First-principles data

HISS run on rhombohedral Ir2La3 (R-3), Gd_La (14-fold site), site fraction 1/18 finished: density of states within about 0.4 eV of the Fermi level = 0.584 states/eV per atom, spin polarisation near the Fermi level = -3.90 %, net spin moment of the cell = 6.056 μB, largest spin moment on one atom = 7.144 μB
LDA run on tetragonal Al3Fe2 (I4/mmm), neutral Al_Fe, supercell size: 25 atoms finished: density of states within about 0.4 eV of the Fermi level = 0.618 states/eV per atom, net spin moment of the cell = 0.000 μB, largest spin moment on one atom = 0.000 μB